| Formula | Symmetry | Theory | Result |
|---|---|---|---|
| GaIn4AsN4 | Cm | r²SCAN | density 6.585 g/cm³; mean distance to the nearest neighbour 2.134 Å; lattice constant a 18.98 Å; lattice constant b 3.546 Å; lattice constant c 5.112 Å; β of the conventional cell 104.7 ° |
| monoclinic InAl₂NP₂ | #8 | HSE | bulk modulus 104 GPa |
| cubic YScCdAg | #216 | r²SCAN | volume 23.0 Å³ per atom |
| orthorhombic Cd₂Mg₂STe₂Se | #38 | GLLB-SC | mean electron effective mass 0.19 electron masses |